According to PBE+U, monoclinic Rb$_{2}$CoP$_{2}$O$_{7}$ (Cc, #9) has a formation energy per atom of -2.5 eV per atom.
According to GGA-PBE, hexagonal K$_{5}$AgS$_{3}$ (P$\bar{6}$2m, #189) has a formation energy per atom of -0.8 eV per atom.
At the MS2 level, Ga8N5P3 (P3m1) (remark: doubtful: it includes the strain energy of another functional's geometry) shows a formation energy per atom of -0.2 eV per atom.
According to DFT-LDA, tetragonal GeSi$_{2}$N$_{4}$ (I$\bar{4}$2d, #122) (remark: doubtful: it includes the strain energy of another functional's geometry) has a formation energy per atom of -1.0 eV per atom.
According to GGA-PBEsol, TiVC2 (R-3m) has a formation energy per atom of -0.7 eV per atom.
At the RPBE level, LaTiO3 (P3m1) (remark: doubtful: it includes the strain energy of another functional's geometry) shows a formation energy per atom of -2.7 eV per atom.
At the SevenNet-l3i5 (machine-learned potential) level, Li2TaNbO6 (P4/mmm) shows a formation energy per atom of -2.4 eV per atom.
According to DFT-LDA, orthorhombic TaNb$_{2}$N$_{3}$ (Amm2, #38) (remark: doubtful: it includes the strain energy of another functional's geometry) has a formation energy per atom of -1.5 eV per atom.
According to DFT-LDA, tetragonal CdPbSe$_{2}$ (P4/mmm, #123) has a formation energy per atom of -0.4 eV per atom.
According to PET-OMat-S (machine-learned potential), tetragonal TaSiGe$_{2}$ (P$\bar{4}$m2, #115) has a formation energy per atom of 0.6 eV per atom.
According to PBE+D3(BJ), HgZnAl6 (P4/mmm) (remark: doubtful: it includes the strain energy of another functional's geometry) has a formation energy per atom of 0.1 eV per atom.
At the PET-OMat-S (machine-learned potential) level, LaFe3Si2 (P6/mmm) (remark: not the ground state) shows a formation energy per atom of -0.4 eV per atom.
At the SevenNet-l3i5 (machine-learned potential) level, orthorhombic ordered SnS$_{0.25}$Se$_{0.375}$Te$_{0.375}$ (Pmm2, #25) shows a formation energy per atom of -0.4 eV per atom.
At the rVV10 level, trigonal Sn$_{6}$C$_{5}$Ge (P3m1, #156) shows a formation energy per atom of 0.8 eV per atom.
At the GGA-PBEsol level, rhombohedral Fe$_{3}$GaBi (R$\bar{3}$m, #166) (remark: doubtful: it includes the strain energy of another functional's geometry) shows a formation energy per atom of 0.1 eV per atom.
At the revPBE level, hexagonal Ta$_{6}$BSi$_{2}$ (P$\bar{6}$2m, #189) (remark: doubtful: it includes the strain energy of another functional's geometry) shows a formation energy per atom of -0.4 eV per atom.